Simulation summary

RPBE on r2SCAN geometries run on Zn on Ti's site in amorphous TiSi, mean over sites (remark: not checked against measurements; a learned potential made the glass; some hops end in hardly any well; only 2 sites gave a value; sites were chosen for an easy hop of the host's atom) finished: Em into a neighbouring V_Ti = 0.19 eV